First-principles data

According to r2SCAN+rVV10, α-sodium hydroxide (Cmcm) has an exfoliation energy per unit area of 19.3 meV Å⁻².
According to r²SCAN, Li4Sr4Ga3AlN8 (Pm) has an atomic volume of 12.9 A^3/atom.
According to r²SCAN, Ba2Ni2GaP (Cmc2_1) has an enthalpy of formation of -0.68 eV per atom.
At the r²SCAN level, ScUS3 (Cmcm) shows a computed direct band gap of 0.25 eV.